DFT results

rhombohedral NaPF$_6$ (R$\bar{3}$) was studied in DFT (LDA), where its lowest optical phonon at the zone centre (negative if imaginary) equals 110.3 cm⁻¹. Within DFT-PBEsol, tetragonal CdZnHg$_2$Te$_4$ (P$\bar{4}$2m) (under uniaxial strain of +3% in the [001] direction, other dimensions fixed) is found to have a lowest optical phonon at the zone centre (negative if imaginary) of 21.24 cm⁻¹. wurtzite AlN (P63mc) was studied in revPBE+D3, where its lowest optical phonon at the zone centre (negative if imaginary) equals 236.6 cm⁻¹. Within AM05, hexagonal Cd$_2$AsF (P$\bar{6}$m2) is found to have a lowest optical phonon at the zone centre (negative if imaginary) of -27.23 cm⁻¹. A 2D sheet of GaS was studied in MACE-MPA-0 (machine-learned potential), where its lowest optical phonon at the zone centre (negative if imaginary) equals 73.19 cm⁻¹. Within BLYP, 1:2 ordered perovskite Ba$_3$MgNb$_2$O$_9$ is found to have a lowest optical phonon at the zone centre (negative if imaginary) of 91.48 cm⁻¹. Within DFT-PBEsol, orthorhombic Al$_3$As$_2$Sb (Imm2) (uniaxially strained by +1% along [010]) is found to have a lowest optical phonon at the zone centre (negative if imaginary) of 71.63 cm⁻¹. Within MACE-MPA-0 (machine-learned potential), PdFe (R-3m) is found to have a lowest optical phonon at the zone centre (negative if imaginary) of 102.0 cm⁻¹. Within DFT-r2SCAN, rhombohedral CuAlTi$_2$O$_6$ (R3) (+1.2% biaxial strain parallel to (0001)) is found to have a lowest optical phonon at the zone centre (negative if imaginary) of 80.13 cm⁻¹. hcp Ag (-3% biaxial strain parallel to (0001)) was studied in DFT (LDA), where its lowest optical phonon at the zone centre (negative if imaginary) equals 64.78 cm⁻¹. tetragonal NaLiAsPN$_4$ (I$\bar{4}$) was studied in DFT-PBEsol, where its lowest optical phonon at the zone centre (negative if imaginary) equals 168.3 cm⁻¹. rhombohedral perovskite LaAlO$_3$ (uniaxially strained by +2.25% along [11$\bar{2}$0]) was studied in MACE-MPA-0 (machine-learned potential), where its lowest optical phonon at the zone centre (negative if imaginary) equals 39.49 cm⁻¹.